DFT results

Crystal, Symmetry, Case, Method, Remark, Result
single interstitial Pb atom in a-InGaZnO4, -, electron chemical potential at midgap, HSE06 on r²SCAN geometries, not checked against measurements; a learned potential made the glass, most stable charge state 2 e
"interstitial Cu atom in amorphous hydrogenated silicon carbonitride, a-SiCN:H, containing 21 at.% H", -, electron chemical potential at midgap, DD-PBE0 on r²SCAN geometries, not checked against measurements; the glass is a bond-switching model; charge or spin leaves the guest in some cells; the guest binds to a flaw of the glass in some cells, most stable charge state 0.00 e
cubic gallium monoarsenide, F-43m, "As vacancy at the As core of the 30° Shockley partial, Burgers vector 1/6⟨112⟩, line along ⟨110⟩, glide plane (111), core structure: glide set, with its core atoms paired along the line, one defect per 16.0 Å of line", HSE06 on r²SCAN geometries, not checked against measurements, "most stable charge state (at the core, Fermi level at mid-gap) -1 e; most stable charge state (in the bulk, Fermi level at mid-gap) 1 e; transition level above the bulk valence band (+3/+1, in the bulk) 0.08 eV; transition level above the bulk valence band (+1/-1, in the bulk) 0.80 eV; transition level above the bulk valence band (-1/-3, in the bulk) 1.13 eV"
single interstitial Li atom in a-Sc2O3, -, electron chemical potential at midgap, r²SCAN+rVV10 on r²SCAN geometries, not checked against measurements; a learned potential made the glass, most stable charge state 1 e